Computed values

ordered Si2.5Ge0.5C2 [P3m1, trigonal] was studied in r2SCAN, where its ΔE_f equals -0.04 eV atom⁻¹. Gd3RuRh [P63/m, hexagonal] was studied in PBE+U, where its ΔE_f equals -0.38 eV atom⁻¹. 211 MAX phase Zr2AlC was studied in LDA (remark: doubtful: it includes the strain energy of another functional's geometry), where its ΔE_f equals -0.71 eV atom⁻¹. Sr4Te3Se [Pm-3m] was studied in PBE, where its ΔE_f equals -1.80 eV atom⁻¹.